According to LAK, Pd2Pt2GeSi3 (#6) (remark: doubtful: it includes the strain energy of another functional's geometry) has an enthalpy of mixing ΔH_mix from the Pm end members Pt4GeSi3 and Pd4GeSi3 of -13.50 meV/atom.